Calculated properties

GAM predicts that In2BSb3 (I-4m2) has a density of states N(E) averaged over approximately E_F ± 0.2 eV of 0.109 states/eV per atom.

r2SCAN+D3(BJ) gives a two-dimensional structure of monoclinic Mo1 Nb1 S6 V1 (Cm, no. 8) (2-layer slab) a density of states N(E) averaged over approximately E_F ± 0.2 eV of 0.356 states/eV per atom.

LDA gives a (0001) thin film of Cu2 Sn3 (with a thickness of about 13 Å) a density of states N(E) averaged over approximately E_F ± 0.2 eV of 0.506 states/eV per atom.

rMS-RPBEl gives tetragonal Ga1 Ir2 Ta1 (I4/mmm, no. 139) a density of states N(E) averaged over approximately E_F ± 0.2 eV of 0.250 states/eV per atom and a Fermi-surface average of v_F of 4.158 10⁵ m/s.

PBEsol gives a (11-20) thin film of Pt1 Te1 Y2 (around 12 Å in thickness, indices relative to the ordered structure's axes, outermost Pt exchanged for Pd) (remark: doubtful: the average over energy may be far from the value at the Fermi level itself, and can even change the other way) a density of states N(E) averaged over approximately E_F ± 0.2 eV of 0.411 states/eV per atom.

HSE06 gives the (110) facet of tetragonal In1 Se4 Sn2 (I-42d, no. 122) (7.0 Å slab) a density of states N(E) averaged over approximately E_F ± 0.2 eV of 0.191 states/eV per atom.

r2SCAN gives the (010) facet of monoclinic Au2 Ge4 Y3 (C2/m, no. 12) (4.4 Å slab) a density of states N(E) averaged over approximately E_F ± 0.2 eV of 0.311 states/eV per atom.

HSE06 gives the (10-11) surface of Mg2Rh3Ge2 (R-3m) (7.2 Å film) (remark: doubtful) a density of states N(E) averaged over approximately E_F ± 0.2 eV of 0.455 states/eV per atom.

r2SCAN predicts that hexagonal Al3 Co1 La3 Sn2 (P-62m, no. 189) has a density of states N(E) averaged over approximately E_F ± 0.2 eV of 0.471 states/eV per atom.

r2SCAN predicts that a (010) film of AlCu (about 8 Å thick (on the ordered crystal's own axes), with Sn for the outermost Al) has a density of states N(E) averaged over approximately E_F ± 0.2 eV of 0.274 states/eV per atom.

PBEsol predicts that the (10-11) surface of AlB2-type TaB2 (P6/mmm) (4.1 Å film) has a density of states N(E) averaged over approximately E_F ± 0.2 eV of 0.240 states/eV per atom.

BLYP predicts that the (100) facet of tetragonal Sb2 Sn1 Zn2 (I4cm, no. 108) (12.5 Å slab) has a density of states N(E) averaged over approximately E_F ± 0.2 eV of 0.333 states/eV per atom.